First-principles data

ZrP2 (zirconium diphosphide) in Pnma, orthorhombic
functional: LDA
D(E) averaged from about 0.4 eV below to about 0.4 eV above E_F: 0.179 states/eV per atom

bcc gold
functional: PBE
D(E) averaged from about 0.4 eV below to about 0.4 eV above E_F: 0.292 states/eV per atom

MoSiC2 in P6_3mc, hexagonal
functional: TPSS
remark: doubtful: the average over energy may be far from the value at the Fermi level itself, and can even change the other way
D(E) averaged from about 0.4 eV below to about 0.4 eV above E_F: 0.499 states/eV per atom

HfNi4As2 in P4_2/mnm, tetragonal
functional: r2SCAN+rVV10
D(E) averaged from about 0.4 eV below to about 0.4 eV above E_F: 0.690 states/eV per atom

diamond-cubic germanium
functional: PBE
D(E) averaged from about 0.4 eV below to about 0.4 eV above E_F: 0.035 states/eV per atom

ordered Mg0.5Cd0.5 in P3m1, trigonal, neutral V_Cd (site 1 of 3), 24-atom cell
functional: PBE
D(E) averaged from about 0.4 eV below to about 0.4 eV above E_F: 0.410 states/eV per atom

NbSSe, two-dimensional structure, under +1% of biaxial strain in its plane
functional: PBE
remark: doubtful
D(E) averaged from about 0.4 eV below to about 0.4 eV above E_F: 0.702 states/eV per atom

Ru5Ir in P-6m2, hexagonal, Ag_Ru (site 2 of 3), 20% Ag
functional: PBE
remark: doubtful: the average over energy may be far from the value at the Fermi level itself, and can even change the other way
D(E) averaged from about 0.4 eV below to about 0.4 eV above E_F: 0.960 states/eV per atom